Calculated properties

* free-standing GaS monolayer with Pb at the Ga site: rev-vdW-DF2 (remark: not checked against measurements) E_form⁰ with respect to fcc Pb and solid Ga 2.11 eV
* α-quartz SiO2 in P3221, complex of a carbon-on-oxygen substitution and a carbon-on-silicon substitution, ground-state structure at each charge state q: hybrid DFT (HSE06) (remark: depends on the cell's size; not checked against measurements) pressure coefficient of the (+1/0) charge transition level with respect to the valence band edge 100 meV/GPa, d[EC − ε(+1/0)]/dP 5 meV/GPa
* amorphous In-Ga-Zn-O (In:Ga:Zn = 2:3:1), Ga atom (bonded to 4 O; to 5 O without the defect; 2.68 Å from the defect) at interstitial H (charge +1; as a hydroxyl; nearest metals Ga at 2.4 Å, Ga at 2.7 Å, Ga at 2.7 Å, Ga at 3.4 Å and In at 3.5 Å): DFT (r2SCAN) (remark: not checked against measurements; a learned potential made the glass; without the cell's charged background, about 0.2 eV higher per unit of positive charge; with the core hole its sign may differ) initial-state contribution to the Ga 1s binding energy shift from the average over Ga atoms in the defect-free film 0.08 eV, defect-induced initial-state shift in the Ga 1s binding energy of the same atom 0.33 eV
* gas-phase ligand exchange Ti(N(CH3)2)2Cl2 + BH3 → TiH(N(CH3)2)2Cl + BH2Cl: CCSD(T)//ωB97X-D3(BJ) (remark: not checked against measurements) molar reaction enthalpy ΔrH at T = 298 K 98.8 kJ mol⁻¹
* amorphous HfO2 with 6.7 OH per nm², surface Hf atom (bonded to 6 O, and to F of the adsorbate; 3.3 Å below the adsorbate-free surface's top heavy atom) beside intact adsorbed CH2F2, coverage 0.84 per nm²: PBEsol ΔSCF on r2SCAN+rVV10 geometries (remark: its lab check passed, but had no case like this; one small patch, and a learned potential made the glass; less sure for a transition metal in a compound) XPS chemical shift of Hf 4f7/2 from the substrate component 0.32 eV
* clean Mo(110) surface, loss peak (mostly the wag of CH2 bonded to C and three Mo) in the infrared difference spectrum (after less before, reacting groups only, field normal to the surface, 20 cm-1 line width) of the step Et* + H* → C2H6 (earlier: C2H6 dissociates at a bond to H), 1.1 nm² surface cell: r2SCAN+rVV10 (remark: not checked against measurements; the product may have lower forms) lost infrared intensity, normalised to one cell and quoted for a single line of matching height 1.8 km/mol
* zinc-blende GaAs, hafnium-on-gallium substitution, charge 0, spin 1/2, about D2 symmetry, nucleus: Ga with 4 As at 2.44 to 2.46 Å, 4.06 Å from the atom with the most spin, mean of 4 alike: DD-PBE0 on HSE06 geometries (remark: the isotropic part lacks core polarization) ⁶⁹Ga isotropic hyperfine coupling 20.1 MHz, ⁶⁹Ga anisotropic hyperfine parameter b (A∥ = a + 2b) 0.33 MHz
* Ir(CH2CHCH2)3* → Ir(CH2CHCH2)2(CH2CCH2)* + H* on Ir(111) already carrying 5.0 × 10¹⁴ O adatoms/cm², supercell area of 1.61 nm²: RPBE//rev-vdW-DF2 transition-state destabilisation relative to the clean surface, both energies referenced to the gas (positive = less stable) 0.22 eV